Computed values

We ran r²SCAN+rVV10 on a free-standing 2D crystal of ordered Ge0.5Sn0.5O (remark: doubtful) and found that its ionisation energy is 5.5 eV.